DFT results

1. HfZr3S8 (space group P-4m2): revPBE electron effective mass m* 0.22 m_e
2. orthorhombic Sc₃CoGeSi (space group #62): GGA-PBE length of lattice vector a 10.82 angstrom, lattice constant b 4.015 angstrom, lattice constant c 10.07 angstrom